Simulation summary

- gas-phase dissociative electron attachment e⁻ + SbCl2(NEtMe) → SbCl(NEtMe) + Cl⁻: r2SCAN-D4//ωB97X-D3(BJ) (remark: not checked against measurements) thermochemical threshold at 0 K -0.06 eV
- titanium trialuminide in No. 139, helium trapped by the titanium vacancy, He coordinated by 12 Al, vacancy formation energy included, He referenced to He gas and removed Ti to elemental Ti: r2SCAN meta-GGA (remark: not checked against measurements) E_sol (no ZPE) 3.70 eV, heat of solution with zero-point correction 3.78 eV
- clean Mo(110) single-crystal surface, ordered monolayer of the carboxylic acid C12H25NO2 (R-COOH → RCOO* + ½ H2, R = 11-aminoundecyl), 2-molecule cell, 4.09 molecules/nm²: optB88-vdW on rev-vdW-DF2 geometries (remark: this kind of calculation missed its lab check; such changes were mostly too negative; noisy by about 0.05 eV; a carboxylate has bent over, and binds through its carbon too) ΔWF upon coating -1.72 eV
- silicon on the aluminum site near the interface of a-Al2O3 on a-SiO2, a-Al2O3 side, 4.9 Å from interface 2, site with 5 O nearest neighbors: HISS (remark: one site in one model; a metastable level in HSE06; involves a charge at which the stack's own anions bond to each other; the same calculation in HSE06 missed its lab check) (+3/+2) charge transition level above the VBM of amorphous Al2O3 1.10 eV